We ran optB88-vdW//rev-vdW-DF2 on CH₃N(CH₃)CH₂C(CH₃)(O)O* → CH₃N(CH₃)CHC(CH₃)(O)O* + H* on Cu(111) (remark: the same calculation in rev-vdW-DF2 missed its lab check) and found that its activation energy from the adsorbed reactant is 1.01 eV. When the surface reaction CH₃O* → CH₃* + O* on the Si-terminated PtSi(011) surface (axes b < a < c) is calculated with r2SCAN+rVV10//rev-vdW-DF2 (remark: the same calculation in rev-vdW-DF2 missed its lab check), the activation energy from the adsorbed reactant is 2.30 eV. When the reaction cyclo[CH(SiH2)CHCHCHCH]* → (Cp)* + SiH2* on Ni/Si-terminated NiSi(010) (axes b < a < c) is calculated with rev-vdW-DF2 (remark: this method missed its lab check), the activation energy from the adsorbed reactant is 0.72 eV. When Al(CH₃)₂Cl* → Al(CH₃)₂* + Cl* on Mo(111) is calculated with rev-vdW-DF2 (remark: this method missed its lab check), the activation energy from the adsorbed reactant is 0.27 eV and the saddle-point energy with respect to the gaseous reactant is -3.01 eV. We ran r2SCAN+rVV10//rev-vdW-DF2 on the reaction CHNH* → CNH* + H* on Si-terminated HfSi(210) (axes b < c < a) (remark: the same calculation in rev-vdW-DF2 missed its lab check) and found that its activation energy from the adsorbed reactant is 0.91 eV. When H atom transfer from adsorbed HN(CH₃)₂ to the Si-terminated TaSi₂(10-12) surface, leaving N(CH₃)₂* is calculated with optB88-vdW//rev-vdW-DF2 (remark: the same calculation in rev-vdW-DF2 missed its lab check), the activation energy from the adsorbed reactant is 0.98 eV and the saddle-point energy with respect to the gaseous reactant is -0.23 eV. When the reaction Ta(CH3C(CH2)(CH3)N)* → Ta* + CH3C(CH2)(CH3)N* on N-terminated ε-TaN(10-11) is calculated with RPBE//rev-vdW-DF2, the activation energy from the adsorbed reactant is 1.38 eV. We ran RPBE//rev-vdW-DF2 on the reaction CH2NH* → CH2* + NH* on Co(0001) and found that its activation energy from the adsorbed reactant is 0.92 eV and its saddle-point energy with respect to the gaseous reactant is 0.36 eV. We ran rev-vdW-DF2 on the transfer of an N,N'-diisopropylacetamidinato ligand from Al(iPr-amd)(CH₃)* to the Al/Co-terminated CoAl(110) surface, leaving Al(CH₃)* (iPr-amd: N,N'-diisopropylacetamidinate) (remark: this method missed its lab check) and found that its activation energy from the adsorbed reactant is 0.45 eV. We ran RPBE//rev-vdW-DF2 on the bond scission of adsorbed AlH(CH₃)I that gives AlHI* and CH₃* on the Al-terminated (110) surface of Al₃Ti and found that its activation energy from the adsorbed reactant is 0.41 eV and its saddle-point energy with respect to the gaseous reactant is -0.80 eV. When CH₃CH(CH)OH* → CH₃C(CH)OH* + H* on Rh(111) is calculated with optB88-vdW//rev-vdW-DF2 (remark: the same calculation in rev-vdW-DF2 missed its lab check), the activation energy from the adsorbed reactant is 0.54 eV. When the reaction Ir(EtCp)(chd)* → Ir(EtCp)* + chd* on Ir(111) precovered with 1.2 (EtCp) per nm² (1.61 nm² cell, chd: 1,3-cyclohexadiene) is calculated with optB88-vdW//rev-vdW-DF2 (remark: the same calculation in rev-vdW-DF2 missed its lab check on clean surfaces' barriers), the activation energy from the adsorbed reactant is 2.60 eV and the saddle-point energy with respect to the gaseous reactant is 1.40 eV. When CH₃C(CH)(O)C(CH)CH₂(a) → CH₃C(O)C(CH)CH₂(a) + CH(a) on the ruthenium (10-11) surface is calculated with RPBE//rev-vdW-DF2, the activation energy from the adsorbed reactant is 0.58 eV. We ran r2SCAN+rVV10//rev-vdW-DF2 on the reaction H2* → 2 H* on Si-terminated tetragonal MoSi2(112) precovered with 9.7 H per nm² (1.24 nm² cell) (remark: the same calculation in rev-vdW-DF2 missed its lab check on clean surfaces' barriers; the barrier may be too high, as the path starts above the reactants' lowest state; the surface itself rearranges; the layer rearranges into a higher form than its reference, and a lower one may exist; DFT didn't follow the whole path) and found that its activation energy from the adsorbed reactant is 1.37 eV and its saddle-point energy with respect to the gaseous reactant is 1.30 eV. We ran rev-vdW-DF2 on CH₃CH(CH₃)NC(CH₃)NC(CH₃)CH₃(ads) → CH₃CH(CH₃)NC(CH₃)NC(CH₂)CH₃(ads) + H(ads) on Ni-terminated δ-Ni₂Si(100) (axes b < a < c) (remark: this method missed its lab check) and found that its activation energy from the adsorbed reactant is 0.61 eV and its saddle-point energy with respect to the gaseous reactant is -1.84 eV. We ran RPBE//rev-vdW-DF2 on the dissociation of adsorbed MoO₂(NH₂)Br₂ into adsorbed MoO₂(NH₂)Br and Br on Mo/N-terminated β-Mo₂N(001) and found that its activation energy from the adsorbed reactant is 0.06 eV.